Computed values

Formula	Space group	Theory	Calculated largest spacing between adjacent energy levels near the Fermi level [eV]	Calculated HOMO-LUMO gap [eV]
MgCdHg6S8	P-42m	HSE06	1.059	1.059
MgBi2F12	P-1, no. 2	HSE06+D3(BJ)	5.519	4.620